Calculated properties

amorphous SiO2 with 4.1 OH per nm², H2O adsorbed on a full inhibitor layer of acetic acid (bound by AcOH + OH* → C2H3O2* + H2O; 3.4 per nm²), 1.45 nm² cell
functional: rev-vdW-DF2//r2SCAN+rVV10
remark: r2SCAN+rVV10 missed its lab check on layers' densities and losses; one patch of a glass that a learned potential made; the slab has a lower form
non-dissociative adsorption energy (negative if bound): -0.56 eV